Computed values

1. tetragonal La2Pd2Sn (space group P4/mbm, #127), on the lattice of U2Pd2Sn: MS-PBEl density of states within about 0.2 eV of the Fermi level 0.584 states/eV per atom
2. rhombohedral AgInSeTe (space group R3m, #160), -2.4% biaxial strain in the (0001) plane: LAK density of states within about 0.2 eV of the Fermi level 0.231 states/eV per atom
3. La4AgAuSn4 (space group Cm): AM05 density of states within about 0.2 eV of the Fermi level 0.807 states/eV per atom
4. orthorhombic PdNiCuSn (space group Pmmm, #47), +2.4% shear strain between [001] and [010]: r²SCAN density of states within about 0.2 eV of the Fermi level 0.412 states/eV per atom, mean Fermi velocity 6.224 10⁵ m/s, energy relative to the unstrained cell 1.403 meV/atom, shear stress 1.396 GPa
5. orthorhombic HfTi2B4 (space group Immm, #71): HSE density of states within about 0.2 eV of the Fermi level 0.217 states/eV per atom, shear modulus (Hill average) 235.1 GPa, Young's modulus (Hill average) 531.8 GPa, Poisson's ratio (Hill average) 0.131, longitudinal speed of sound in a polycrystal 8.673 km/s, transverse speed of sound in a polycrystal 5.652 km/s
6. rhombohedral FeCuSb2O6 (space group R3, #146): HLE17 (remark: doubtful: the run may have ended in a false, metastable or unconverged electronic or spin state) density of states within about 0.2 eV of the Fermi level 0.708 states/eV per atom, spin polarisation near the Fermi level -14.73 %, largest spin moment on one atom 2.203 μB
7. rhombohedral Hf3Zr3PtLi (space group R3, #146): r²SCAN density of states within about 0.2 eV of the Fermi level 1.213 states/eV per atom, elastic constant C11 124.6 GPa, elastic constant C12 99.84 GPa, elastic constant C13 102.8 GPa, elastic constant C33 113.8 GPa, elastic constant C44 37.84 GPa
8. Sc2BC2 (space group I4/mmm), -0.75% biaxial strain in the (001) plane: GGA-PBEsol density of states within about 0.2 eV of the Fermi level 0.359 states/eV per atom, energy relative to the unstrained cell 1.637 meV/atom, mean in-plane stress, positive in tension -2.938 GPa
9. SmB5C (space group P4mm): HSE12s density of states within about 0.2 eV of the Fermi level 0.100 states/eV per atom, spin polarisation near the Fermi level 0.46 %, largest spin moment on one atom 5.702 μB
10. tetragonal Hf2Ti2MoIr3 (space group I-4m2, #119), +1% biaxial strain in the (001) plane: vdW-DF-cx (remark: doubtful: the average over energy may be far from the value at the Fermi level itself, and can even change the other way) density of states within about 0.2 eV of the Fermi level 0.482 states/eV per atom
11. hexagonal Ni2B (space group P6_3/mmc, #194): r2SCAN+SOC density of states within about 0.2 eV of the Fermi level 0.618 states/eV per atom
12. tetragonal NiCo2Ge2 (space group P4/mbm, #127), at 10 GPa: SG4 density of states within about 0.2 eV of the Fermi level 0.667 states/eV per atom
13. rhombohedral Zr4SiN5 (space group R-3m, #166), at 2 GPa: DFT-LDA density of states within about 0.2 eV of the Fermi level 0.345 states/eV per atom
14. hcp Fe, +3% uniaxial strain along [1-100]: GGA-PBEsol density of states within about 0.2 eV of the Fermi level 1.196 states/eV per atom, mean Fermi velocity 3.617 10⁵ m/s, energy relative to the unstrained cell 13.84 meV/atom, uniaxial stress, positive in tension 14.50 GPa
15. tetragonal Mo2Mn (space group I4/mmm, #139), on the lattice of Nb2Mn: DFT-LDA density of states within about 0.2 eV of the Fermi level 1.372 states/eV per atom, mean Fermi velocity 3.279 10⁵ m/s, spin polarisation near the Fermi level 43.46 %, largest spin moment on one atom 1.221 μB
16. monoclinic SrHg2Sn2 (space group P2_1/m, #11): r²SCAN density of states within about 0.2 eV of the Fermi level 0.194 states/eV per atom